Computed values

Crystal & Space group & expt. & Functional & Result \\
\hline
tetragonal Ge$_{2}$Ru$_{4}$TaY & P4/mmm & - & DFT-r2SCAN & calculated density 11.09 g/cc; formation energy with respect to competing phases 92 meV atom⁻¹; cohesive energy E$_{c}$ 6.11 eV per atom \\
triclinic O$_{6}$Ti$_{2}$Zr & P1 & O6Ti2Zr (srilankite, Pbcn): density = 4.77 g/cm³ & r2SCAN+rVV10 & calculated density 4.84 g/cc; formation energy with respect to competing phases 32 meV atom⁻¹; cohesive energy E$_{c}$ 7.15 eV per atom \\
tetragonal As$_{4}$Sc$_{5}$Se & I4/m & - & r2SCAN+rVV10 & calculated density 4.94 g/cc; formation energy with respect to competing phases -1 meV atom⁻¹; cohesive energy E$_{c}$ 5.30 eV per atom; density of states at the Fermi energy 0.21 per eV per atom \\
rhombohedral Ge$_{3}$Ir$_{4}$Sb$_{6}$Te$_{3}$ & R-3 & - & DFT-r2SCAN & calculated density 9.00 g/cc; formation energy with respect to competing phases 14 meV atom⁻¹; cohesive energy E$_{c}$ 4.27 eV per atom \\
monoclinic Cs$_{2}$HgO$_{4}$Ti & P2$_{1}$/m & - & r2SCAN+U & calculated density 5.99 g/cc; formation energy with respect to competing phases 53 meV atom⁻¹ \\
hexagonal Ni$_{2}$SbTe$_{2}$ & P6$_{3}$/mmc & - & r2SCAN+rVV10 & calculated density 7.88 g/cc; formation energy with respect to competing phases -29 meV atom⁻¹; cohesive energy E$_{c}$ 3.81 eV per atom; density of states at the Fermi energy 0.43 per eV per atom \\
NdPt2B2C & I4/mmm & - & DFT-r2SCAN & calculated density 11.89 g/cc; formation energy with respect to competing phases 17 meV atom⁻¹; density of states at the Fermi energy 0.35 per eV per atom \\
YAu2Sn & Fm-3m & - & DFT-r2SCAN & calculated density 11.65 g/cc; formation energy with respect to competing phases 55 meV atom⁻¹; cohesive energy E$_{c}$ 4.26 eV per atom; density of states at the Fermi energy 0.31 per eV per atom \\
L10 CuNi & - & - & DFT-r2SCAN & calculated density 9.32 g/cc; formation energy with respect to competing phases 80 meV atom⁻¹; cohesive energy E$_{c}$ 4.19 eV per atom; density of states at the Fermi energy 0.92 per eV per atom \\
monoclinic Li$_{4}$Pd & C2/m & - & DFT-r2SCAN & calculated density 2.72 g/cc; cohesive energy E$_{c}$ 2.29 eV per atom; density of states at the Fermi energy 0.336 per eV per atom \\
monoclinic CuMg$_{4}$O$_{5}$ & C2 & - & r2SCAN+U & calculated density 4.27 g/cc; formation energy with respect to competing phases 20 meV atom⁻¹ \\
orthorhombic BaN$_{4}$ & Pmmn & - & DFT-r2SCAN & calculated density 3.45 g/cc; cohesive energy E$_{c}$ 4.56 eV per atom; density of states at the Fermi energy 0.246 per eV per atom \\
TiV2CN2 & P63/mmc & - & DFT-r2SCAN & calculated density 5.83 g/cc; formation energy with respect to competing phases 99 meV atom⁻¹; cohesive energy E$_{c}$ 6.41 eV per atom; density of states at the Fermi energy 0.16 per eV per atom \\
PbHfO3 & Pbam & - & DFT-r2SCAN & calculated density 10.22 g/cc; formation energy with respect to competing phases 19 meV atom⁻¹; cohesive energy E$_{c}$ 6.30 eV per atom \\
monoclinic AgAuLa$_{2}$O$_{6}$ & C2/m & - & DFT-r2SCAN & calculated density 7.40 g/cc; formation energy with respect to competing phases 91 meV atom⁻¹; cohesive energy E$_{c}$ 5.07 eV per atom \\
hexagonal BaMgMo$_{3}$O$_{8}$ & P6$_{3}$mc & - & r2SCAN+U & calculated density 4.95 g/cc; formation energy with respect to competing phases 208 meV atom⁻¹ \\